{"compound": "VW₅Mo₆", "space_group": "Immm, no. 71", "method": "DFT-r2SCAN", "unscreened plasma frequency [eV]": 6.68, "rms Fermi velocity ⟨v_F²⟩^(1/2) [×10⁵ m/s]": 7.75, "ρ0 × λ [×10⁻¹⁶ Ω m²]": 9.18, "minimum plasma energy ħω_p [eV]": 6.61, "largest principal plasma frequency [eV]": 6.74, "best-axis ρλ [×10⁻¹⁶ Ω m²]": 9.05}
{"compound": "RhTi₃S₆", "space_group": "R3̄, no. 148", "method": "DFT-r2SCAN", "unscreened plasma frequency [eV]": 2.56, "rms Fermi velocity ⟨v_F²⟩^(1/2) [×10⁵ m/s]": 2.84, "ρ0 × λ [×10⁻¹⁶ Ω m²]": 22.5, "minimum plasma energy ħω_p [eV]": 2.44, "largest principal plasma frequency [eV]": 2.62, "best-axis ρλ [×10⁻¹⁶ Ω m²]": 21.5}
{"compound": "K2NiRh3F12", "space_group": "R-3m", "method": "r2SCAN+U", "unscreened plasma frequency [eV]": 0.73, "rms Fermi velocity ⟨v_F²⟩^(1/2) [×10⁵ m/s]": 1.04, "ρ0 × λ [×10⁻¹⁶ Ω m²]": 116, "minimum plasma energy ħω_p [eV]": 0.01, "largest principal plasma frequency [eV]": 0.89, "best-axis ρλ [×10⁻¹⁶ Ω m²]": 77.3}
{"compound": "MgZr₉In₂", "space_group": "P4/mmm, no. 123", "method": "DFT-r2SCAN", "unscreened plasma frequency [eV]": 2.94, "rms Fermi velocity ⟨v_F²⟩^(1/2) [×10⁵ m/s]": 2.76, "ρ0 × λ [×10⁻¹⁶ Ω m²]": 16.9, "minimum plasma energy ħω_p [eV]": 2.93, "largest principal plasma frequency [eV]": 2.95, "best-axis ρλ [×10⁻¹⁶ Ω m²]": 16.7}
{"compound": "Ta₆GaSb", "space_group": "Pm3̄, no. 200", "method": "DFT-r2SCAN", "unscreened plasma frequency [eV]": 3.83, "rms Fermi velocity ⟨v_F²⟩^(1/2) [×10⁵ m/s]": 2.63, "ρ0 × λ [×10⁻¹⁶ Ω m²]": 10.5}
{"compound": "Mn₂FeNi", "space_group": "I4̄m2, no. 119", "method": "DFT-r2SCAN", "unscreened plasma frequency [eV]": 4.37, "rms Fermi velocity ⟨v_F²⟩^(1/2) [×10⁵ m/s]": 3.94, "ρ0 × λ [×10⁻¹⁶ Ω m²]": 11.1, "minimum plasma energy ħω_p [eV]": 4.06, "largest principal plasma frequency [eV]": 4.93, "best-axis ρλ [×10⁻¹⁶ Ω m²]": 8.81}
{"compound": "NiCu", "space_group": "P6̄m2, no. 187", "method": "DFT-r2SCAN", "unscreened plasma frequency [eV]": 5.70, "rms Fermi velocity ⟨v_F²⟩^(1/2) [×10⁵ m/s]": 4.86, "ρ0 × λ [×10⁻¹⁶ Ω m²]": 7.58, "minimum plasma energy ħω_p [eV]": 5.06, "largest principal plasma frequency [eV]": 6.00, "best-axis ρλ [×10⁻¹⁶ Ω m²]": 6.66}
{"compound": "PdAg6Au", "space_group": "P-6m2", "method": "DFT-r2SCAN", "unscreened plasma frequency [eV]": 6.75, "rms Fermi velocity ⟨v_F²⟩^(1/2) [×10⁵ m/s]": 11.2, "ρ0 × λ [×10⁻¹⁶ Ω m²]": 12.6, "minimum plasma energy ħω_p [eV]": 6.47, "largest principal plasma frequency [eV]": 7.28, "best-axis ρλ [×10⁻¹⁶ Ω m²]": 11.1}
{"compound": "CaMg2Ga6", "space_group": "Immm", "method": "DFT-r2SCAN", "unscreened plasma frequency [eV]": 4.50, "rms Fermi velocity ⟨v_F²⟩^(1/2) [×10⁵ m/s]": 7.91, "ρ0 × λ [×10⁻¹⁶ Ω m²]": 19.9, "minimum plasma energy ħω_p [eV]": 3.10, "largest principal plasma frequency [eV]": 5.75, "best-axis ρλ [×10⁻¹⁶ Ω m²]": 12.5}
{"compound": "Ta2P", "space_group": "Pnnm", "method": "DFT-r2SCAN", "unscreened plasma frequency [eV]": 2.63, "rms Fermi velocity ⟨v_F²⟩^(1/2) [×10⁵ m/s]": 3.36, "ρ0 × λ [×10⁻¹⁶ Ω m²]": 26.1, "minimum plasma energy ħω_p [eV]": 2.23, "largest principal plasma frequency [eV]": 3.18, "best-axis ρλ [×10⁻¹⁶ Ω m²]": 19.8}
{"compound": "La₃MgPd₈", "space_group": "R3m, no. 160", "method": "DFT-r2SCAN", "unscreened plasma frequency [eV]": 2.64, "rms Fermi velocity ⟨v_F²⟩^(1/2) [×10⁵ m/s]": 3.84, "ρ0 × λ [×10⁻¹⁶ Ω m²]": 28.2, "minimum plasma energy ħω_p [eV]": 2.26, "largest principal plasma frequency [eV]": 2.81, "best-axis ρλ [×10⁻¹⁶ Ω m²]": 24.7}
{"compound": "TiCoRh4Zn2", "space_group": "P4/mmm", "method": "DFT-r2SCAN", "unscreened plasma frequency [eV]": 2.02, "rms Fermi velocity ⟨v_F²⟩^(1/2) [×10⁵ m/s]": 1.76, "ρ0 × λ [×10⁻¹⁶ Ω m²]": 26.2, "minimum plasma energy ħω_p [eV]": 1.61, "largest principal plasma frequency [eV]": 2.20, "best-axis ρλ [×10⁻¹⁶ Ω m²]": 22.3}
{"compound": "La₈SnSb₃Te₄", "space_group": "R3̄m, no. 166", "method": "r2SCAN+rVV10", "unscreened plasma frequency [eV]": 3.56, "rms Fermi velocity ⟨v_F²⟩^(1/2) [×10⁵ m/s]": 6.70, "ρ0 × λ [×10⁻¹⁶ Ω m²]": 26.5, "minimum plasma energy ħω_p [eV]": 3.55, "largest principal plasma frequency [eV]": 3.56, "best-axis ρλ [×10⁻¹⁶ Ω m²]": 26.5}
{"compound": "Sc₂Ni₂Si", "space_group": "Immm, no. 71", "method": "DFT-r2SCAN", "unscreened plasma frequency [eV]": 4.33, "rms Fermi velocity ⟨v_F²⟩^(1/2) [×10⁵ m/s]": 3.90, "ρ0 × λ [×10⁻¹⁶ Ω m²]": 11.1, "minimum plasma energy ħω_p [eV]": 2.65, "largest principal plasma frequency [eV]": 5.56, "best-axis ρλ [×10⁻¹⁶ Ω m²]": 7.39}
{"compound": "Pa₃Cu₂Si₄", "space_group": "C2/m, no. 12", "method": "DFT-r2SCAN", "unscreened plasma frequency [eV]": 1.99, "rms Fermi velocity ⟨v_F²⟩^(1/2) [×10⁵ m/s]": 1.89, "ρ0 × λ [×10⁻¹⁶ Ω m²]": 26.1, "minimum plasma energy ħω_p [eV]": 1.66, "largest principal plasma frequency [eV]": 2.29, "best-axis ρλ [×10⁻¹⁶ Ω m²]": 20.9}
{"compound": "Hf3Pd2AuAl3", "space_group": "P-62m", "method": "DFT-r2SCAN", "unscreened plasma frequency [eV]": 2.92, "rms Fermi velocity ⟨v_F²⟩^(1/2) [×10⁵ m/s]": 3.62, "ρ0 × λ [×10⁻¹⁶ Ω m²]": 22.4, "minimum plasma energy ħω_p [eV]": 2.03, "largest principal plasma frequency [eV]": 4.17, "best-axis ρλ [×10⁻¹⁶ Ω m²]": 11.0}
{"compound": "CuPd₃O₆", "space_group": "Cmmm, no. 65", "method": "r2SCAN+U", "unscreened plasma frequency [eV]": 0.29, "rms Fermi velocity ⟨v_F²⟩^(1/2) [×10⁵ m/s]": 1.29, "ρ0 × λ [×10⁻¹⁶ Ω m²]": 819, "minimum plasma energy ħω_p [eV]": 0.23, "largest principal plasma frequency [eV]": 0.35, "best-axis ρλ [×10⁻¹⁶ Ω m²]": 554}
{"compound": "Hf₆MnCo₅", "space_group": "Cmmm, no. 65", "method": "DFT-r2SCAN", "unscreened plasma frequency [eV]": 3.33, "rms Fermi velocity ⟨v_F²⟩^(1/2) [×10⁵ m/s]": 3.73, "ρ0 × λ [×10⁻¹⁶ Ω m²]": 18.2, "minimum plasma energy ħω_p [eV]": 3.22, "largest principal plasma frequency [eV]": 3.52, "best-axis ρλ [×10⁻¹⁶ Ω m²]": 16.7}
{"compound": "Hf3Au2In3", "space_group": "P-62m", "method": "DFT-r2SCAN", "unscreened plasma frequency [eV]": 3.15, "rms Fermi velocity ⟨v_F²⟩^(1/2) [×10⁵ m/s]": 3.79, "ρ0 × λ [×10⁻¹⁶ Ω m²]": 20.1, "minimum plasma energy ħω_p [eV]": 2.56, "largest principal plasma frequency [eV]": 4.08, "best-axis ρλ [×10⁻¹⁶ Ω m²]": 11.9}
{"compound": "Y₂SbTe", "space_group": "R3m, no. 160", "method": "r2SCAN+rVV10", "unscreened plasma frequency [eV]": 2.92, "rms Fermi velocity ⟨v_F²⟩^(1/2) [×10⁵ m/s]": 3.76, "ρ0 × λ [×10⁻¹⁶ Ω m²]": 23.3, "minimum plasma energy ħω_p [eV]": 1.67, "largest principal plasma frequency [eV]": 3.37, "best-axis ρλ [×10⁻¹⁶ Ω m²]": 18.0}
{"compound": "Ti₅Pd₅Cu₂", "space_group": "C2/m, no. 12", "method": "DFT-r2SCAN", "unscreened plasma frequency [eV]": 2.66, "rms Fermi velocity ⟨v_F²⟩^(1/2) [×10⁵ m/s]": 2.65, "ρ0 × λ [×10⁻¹⁶ Ω m²]": 19.5, "minimum plasma energy ħω_p [eV]": 1.49, "largest principal plasma frequency [eV]": 3.61, "best-axis ρλ [×10⁻¹⁶ Ω m²]": 10.6}
{"compound": "Pt₃Se₄", "space_group": "R3̄m, no. 166", "method": "r2SCAN+rVV10", "unscreened plasma frequency [eV]": 3.90, "rms Fermi velocity ⟨v_F²⟩^(1/2) [×10⁵ m/s]": 6.15, "ρ0 × λ [×10⁻¹⁶ Ω m²]": 20.6, "minimum plasma energy ħω_p [eV]": 2.51, "largest principal plasma frequency [eV]": 4.43, "best-axis ρλ [×10⁻¹⁶ Ω m²]": 16.1}
{"compound": "MnTeO₂", "space_group": "R3̄m, no. 166", "method": "r2SCAN+U", "unscreened plasma frequency [eV]": 4.15, "rms Fermi velocity ⟨v_F²⟩^(1/2) [×10⁵ m/s]": 5.91, "ρ0 × λ [×10⁻¹⁶ Ω m²]": 19.6, "minimum plasma energy ħω_p [eV]": 1.68, "largest principal plasma frequency [eV]": 4.94, "best-axis ρλ [×10⁻¹⁶ Ω m²]": 14.3}
{"compound": "NbW₅", "space_group": "Cmmm, no. 65", "method": "DFT-r2SCAN", "unscreened plasma frequency [eV]": 6.74, "rms Fermi velocity ⟨v_F²⟩^(1/2) [×10⁵ m/s]": 8.91, "ρ0 × λ [×10⁻¹⁶ Ω m²]": 10.5, "minimum plasma energy ħω_p [eV]": 6.58, "largest principal plasma frequency [eV]": 6.82, "best-axis ρλ [×10⁻¹⁶ Ω m²]": 10.1}
{"compound": "Zr₈O₃N₂", "space_group": "C2/m, no. 12", "method": "DFT-r2SCAN", "unscreened plasma frequency [eV]": 1.76, "rms Fermi velocity ⟨v_F²⟩^(1/2) [×10⁵ m/s]": 2.45, "ρ0 × λ [×10⁻¹⁶ Ω m²]": 41.5, "minimum plasma energy ħω_p [eV]": 1.51, "largest principal plasma frequency [eV]": 2.08, "best-axis ρλ [×10⁻¹⁶ Ω m²]": 32.0}
{"compound": "La₂Ir₄PdGe₃", "space_group": "P4̄m2, no. 115", "method": "DFT-r2SCAN", "unscreened plasma frequency [eV]": 2.82, "rms Fermi velocity ⟨v_F²⟩^(1/2) [×10⁵ m/s]": 3.70, "ρ0 × λ [×10⁻¹⁶ Ω m²]": 23.6, "minimum plasma energy ħω_p [eV]": 1.61, "largest principal plasma frequency [eV]": 3.26, "best-axis ρλ [×10⁻¹⁶ Ω m²]": 17.9}
{"compound": "Y₃IrAgAuIn₃", "space_group": "P6̄, no. 174", "method": "DFT-r2SCAN", "unscreened plasma frequency [eV]": 3.63, "rms Fermi velocity ⟨v_F²⟩^(1/2) [×10⁵ m/s]": 4.81, "ρ0 × λ [×10⁻¹⁶ Ω m²]": 20.2, "minimum plasma energy ħω_p [eV]": 2.66, "largest principal plasma frequency [eV]": 5.04, "best-axis ρλ [×10⁻¹⁶ Ω m²]": 11.2}
{"compound": "Ni₁₀Sn₅P₃", "space_group": "P1̄, no. 2", "method": "DFT-r2SCAN", "unscreened plasma frequency [eV]": 2.73, "rms Fermi velocity ⟨v_F²⟩^(1/2) [×10⁵ m/s]": 3.26, "ρ0 × λ [×10⁻¹⁶ Ω m²]": 23.3, "minimum plasma energy ħω_p [eV]": 2.21, "largest principal plasma frequency [eV]": 3.19, "best-axis ρλ [×10⁻¹⁶ Ω m²]": 18.4}
{"compound": "HfCuSiAs", "space_group": "P4/nmm, no. 129", "method": "DFT-r2SCAN", "unscreened plasma frequency [eV]": 3.56, "rms Fermi velocity ⟨v_F²⟩^(1/2) [×10⁵ m/s]": 7.26, "ρ0 × λ [×10⁻¹⁶ Ω m²]": 29.8, "minimum plasma energy ħω_p [eV]": 1.98, "largest principal plasma frequency [eV]": 4.13, "best-axis ρλ [×10⁻¹⁶ Ω m²]": 23.2}
{"compound": "Sr₄Pd₄Si₃", "space_group": "C2/c, no. 15", "method": "DFT-r2SCAN", "unscreened plasma frequency [eV]": 2.23, "rms Fermi velocity ⟨v_F²⟩^(1/2) [×10⁵ m/s]": 3.30, "ρ0 × λ [×10⁻¹⁶ Ω m²]": 35.9, "minimum plasma energy ħω_p [eV]": 1.80, "largest principal plasma frequency [eV]": 2.90, "best-axis ρλ [×10⁻¹⁶ Ω m²]": 23.3}
{"compound": "Y₃CSb", "space_group": "P4/mbm, no. 127", "method": "DFT-r2SCAN", "unscreened plasma frequency [eV]": 3.29, "rms Fermi velocity ⟨v_F²⟩^(1/2) [×10⁵ m/s]": 3.59, "ρ0 × λ [×10⁻¹⁶ Ω m²]": 18.1, "minimum plasma energy ħω_p [eV]": 3.06, "largest principal plasma frequency [eV]": 3.71, "best-axis ρλ [×10⁻¹⁶ Ω m²]": 13.1}
{"compound": "ZrPd₇Al₂", "space_group": "I4/mmm, no. 139", "method": "DFT-r2SCAN", "unscreened plasma frequency [eV]": 3.46, "rms Fermi velocity ⟨v_F²⟩^(1/2) [×10⁵ m/s]": 4.43, "ρ0 × λ [×10⁻¹⁶ Ω m²]": 22.3, "minimum plasma energy ħω_p [eV]": 2.16, "largest principal plasma frequency [eV]": 3.95, "best-axis ρλ [×10⁻¹⁶ Ω m²]": 17.5}